Computed values

According to r2SCAN, Mg₄Zn₃NiO₈ (P3m1, No. 156) (remark: doubtful: the cell and its end members may not have kept one structure) has a MgZnO₂–MgNiO₂ mixing energy (P3m1 endmembers as reference) of 38.13 meV atom⁻¹.